Calculated properties

r2SCAN+D3(BJ) gives monoclinic C2H8MgN2O4S2 (P2_1/c, monoclinic) (at 8 gigapascals) (remark: doubtful) a directionally averaged hole effective mass (harmonic mean) of 3.369 m_e.
r2SCAN meta-GGA gives tetragonal BaSrCa2S8 (P422, tetragonal) a directionally averaged hole effective mass (harmonic mean) of 0.507 m_e.